At the r²SCAN+rVV10 level, the band of the Si-O stretch of OH bonded to Si (mixed with the bend of OH bonded to Si; motion of the slab's own bonds; the lower in wavenumber of 2 such; 2 modes per cell) at the reacting site after the step O-Hf(C5H5)(OH)2* + H2O → O-Hf(OH)3* + CpH (earlier: HfCp(NMe2)3 binds at O-H and loses NMe2 as HNMe2, then H2O replaces the grafted group's NMe2 with OH, releasing HNMe2 (twice)) on SiO₂(101) (α-cristobalite, 4.9 single silanols/nm²) (cell area 1.6 nm²) (remark: such values missed their lab check in r2SCAN+rVV10; the product may have lower forms) shows an intensity-weighted average harmonic wavenumber of 912 cm⁻¹ and a harmonic frequency with H replaced by D of 899 cm⁻¹.